DFT results

Task: estimate the HSE06 hybrid DFT result for a (001)-oriented surface of PtPS (P213) (d_slab = 11.6 Å) (remark: doubtful: this k-mesh is coarse for a metal).
Answer: E_vac − E_VBM 5.66 eV

Q: What does HSE06 hybrid DFT give for a (100)-oriented surface of AlBP2 (Pmn21) (d_slab = 5.2 Å)?
A: The E_vac − E_VBM is 5.99 eV.

Task: estimate the N12 result for a (11-20)-oriented surface of ZnSrOTe (P63mc) (d_slab = 4.2 Å).
Answer: E_vac − E_VBM 4.68 eV

Task: estimate the rVV10 result for a nanosheet of alpha-zirconium diiodide (1-layer slab).
Answer: E_vac − E_VBM 4.33 eV